{"formula": "Ba3O9ScTe2", "sg": "P-3m1", "xc": "DFT (r2SCAN)", "interband ε2 (0.5 eV)": 0.00, "interband ε2 (0.75 eV)": 0.00, "interband ε2 (1 eV)": 0.00, "interband ε2 (1.25 eV)": 0.00, "interband ε2 (1.5 eV)": 0.31, "interband ε2 (2 eV)": 1.2}